Computed values

UPt2 (No. 63) by r2SCAN -> net moment 0.0 μB per atom
GeCl4 (No. 217) by r2SCAN+D4 -> net moment 0.0 μB per atom
ZnSi4P4Br2 (No. 6) by r2SCAN+rVV10 -> net moment 0.0 μB per atom
CsCrWN4 (No. 166) by r2SCAN -> net moment 0.1 μB per atom